Computed values

W(110) (clean surface), MoCl5 adsorbed on a full inhibitor layer of 1,2-ethanedithiol (bound by ethanedithiol → C2H5S2* + ½ H2; 3.4 per nm²), less one molecule per cell,, lateral cell area: 1.48 nm² by r2SCAN+rVV10 (remark: the inhibitors move aside, over an unknown barrier) => nearest-neighbor distance from the molecule's Cl to surface W 2.50 Å, nearest-neighbor distance from the molecule's Mo to surface W 2.53 Å, height of the precursor Mo atom above the topmost heavy atom of the undisturbed layer -1.2 Å, Q_Bader(adsorbate) -1.97 e